Within GGA-PBEsol, TaNb2P3 in Cc (remark: without LO-TO splitting) is found to have a top zone-centre optical mode of 417 cm⁻¹.
Within PET-OMat-S (machine-learned potential), RuCo6 in C2/m (remark: without LO-TO splitting) is found to have a top zone-centre optical mode of 236 cm⁻¹.
Within PET-OMat-S (machine-learned potential), AgCuS2 in P2_1/c (remark: doubtful: it relaxed to a cell whose proportions differ from the given one's by over 8%; without LO-TO splitting) is found to have a top zone-centre optical mode of 334 cm⁻¹.
Cd5S3SeTe in R3m was studied in PET-OMat-S (machine-learned potential) (remark: without LO-TO splitting), where its top zone-centre optical mode equals 273 cm⁻¹.
IrCoGe2 in P2_1 was studied in PET-OMat-S (machine-learned potential) (remark: without LO-TO splitting), where its top zone-centre optical mode equals 282 cm⁻¹.
MgCd4Se5 in R3m was studied in PET-OMat-S (machine-learned potential) (remark: without LO-TO splitting), where its top zone-centre optical mode equals 286 cm⁻¹.
PbSnSTe in R3m was studied in PET-OMAD-S (machine-learned potential) (remark: without LO-TO splitting), where its top zone-centre optical mode equals 166 cm⁻¹.
Within r2SCAN+rVV10, a sheet of graphite (C) in P63/mmc (3 layers) (remark: without LO-TO splitting) is found to have a top zone-centre optical mode of 1601 cm⁻¹.
Within MEAM (force field), Co3Cu2 in C2/m (remark: without LO-TO splitting) is found to have a top zone-centre optical mode of 260 cm⁻¹.
Within MACE-MPA-0 (machine-learned potential), Fe2PtNi3 in P4/mmm (remark: without LO-TO splitting) is found to have a top zone-centre optical mode of 243 cm⁻¹.
TiSi3C4 in P3m1 was studied in GGA-PBE (remark: without LO-TO splitting), where its top zone-centre optical mode equals 841 cm⁻¹.
Within PET-MAD-S 1.6 (machine-learned potential), In3PSb2 in P3m1 (remark: without LO-TO splitting) is found to have a top zone-centre optical mode of 297 cm⁻¹.